When tetragonal Cu4MnSe4 (I-42m) (under an applied pressure of 16 GPa) is calculated with r2SCAN (remark: without LO-TO splitting), the highest optical phonon frequency at Γ is 316 cm⁻¹.

We ran HSE06+D3(BJ) on hexagonal GeS2 (P63/mmc) and found that its calculated E_gap is 0.00 eV. Measurements on GeS2 (amorphous, glass) find an optical gap of 3.2 eV (approximate).

When trigonal AgAu (P-3m1) is calculated with PBEsol, the volume is 16.8 Å³ per atom.

When Au2Zn4GeSi (P-6m2) is calculated with r2SCAN, the formation energy per atom is 0.19 eV/atom.